ordered EuCo₂Si₁.₅Ge₀.₅ (#99) by PBE+U => maximum spin magnetic moment on a single atom 6.690 μB
VAl₂Mn₃O₈ (#12) by r2SCAN => maximum spin magnetic moment on a single atom 4.420 μB
Mn2NiMoO6 (R3) by PBE+U => maximum spin magnetic moment on a single atom 4.580 μB
Ta₄Fe₅NaO₁₈ (#8) by r2SCAN => maximum spin magnetic moment on a single atom 4.080 μB
Cs2MnTe2 (Ibam), -4.5% uniaxial strain along [010], other dimensions held by LDA => maximum spin magnetic moment on a single atom 4.672 μB
ZnCoO₂ (#156), collinear AFM, moments changing sign from one (0001) plane to the next by PBEsol => maximum spin magnetic moment on a single atom 2.484 μB, energy relative to the ferromagnetically initialized state 0.42 meV per Co atom
Sn2VS4Se2, sheet by LDA => maximum spin magnetic moment on a single atom 0.736 μB
MnGeO3 (R3c) by PBE => maximum spin magnetic moment on a single atom 4.790 μB [experiment: MnGeO3 (orthopyroxene (enstatite type), Pbca): ordered moment = 4.27 μB (for Mn, 1.1 K, second Mn sublattice, neutron diffraction)]
Fe3CoPtNi (P3m1), -2.25% biaxial strain in the (0001) plane by LDA => maximum spin magnetic moment on a single atom 2.292 μB, elastic strain energy 16.16 meV per atom, average in-plane normal stress (+ tensile, − compressive) -10.63 GPa
MnLa₂Ba₂O₆ (#139), uniaxial ε_[110] = -1.5%, ε_⊥ = 0 by PW91 => maximum spin magnetic moment on a single atom 3.586 μB
MnIr₂Sr₃O₉ (#186) by PBE+U => maximum spin magnetic moment on a single atom 4.230 μB
MnCs₂Se₂ (#72), in the unit cell of Cs₂MnTe₂ by WC => maximum spin magnetic moment on a single atom 4.171 μB
Li7Mn4CoO12 (C2), -1% biaxial strain in the (001) plane by PBE0 (remark: not the ground state) => maximum spin magnetic moment on a single atom 3.684 μB
Fe₃BiO₆ (#63) by r2SCAN => maximum spin magnetic moment on a single atom 3.950 μB
Ni₅EuAs₃ (#63) by PBE+U => maximum spin magnetic moment on a single atom 6.710 μB
Fe₄InLiO₈ (#216) by PBEsol (remark: not the ground state; doubtful) => maximum spin magnetic moment on a single atom 3.510 μB
CrBr₃, free-standing 2D crystal, both in-plane lattice constants changed by +1% by optB86b-vdW => maximum spin magnetic moment on a single atom 2.968 μB, elastic strain energy 0.731 meV per atom, mean in-plane 2D stress (positive = tensile) 0.426 N/m
VLiCs₂O₄ (#36) by PBE+U => maximum spin magnetic moment on a single atom 0.000 μB
LiTiV2O6 (Cm) by rev-vdW-DF2 => maximum spin magnetic moment on a single atom 1.438 μB
FeCdTe₂ (#115), under biaxial strain of +3% in the (001) plane, other dimensions fixed by PBE => maximum spin magnetic moment on a single atom 3.113 μB, average in-plane normal stress (+ tensile, − compressive) 2.254 GPa
SrFe2Al9 (P6/mmm) by PBE => maximum spin magnetic moment on a single atom 0.000 μB
CrY₂SbO₇ (#74) by r2SCAN => maximum spin magnetic moment on a single atom 2.900 μB
Zn₂CoSb₂O₈ (#15) by r2SCAN => maximum spin magnetic moment on a single atom 2.720 μB
AlCoF₅ (#71) by PBEsol => maximum spin magnetic moment on a single atom 2.506 μB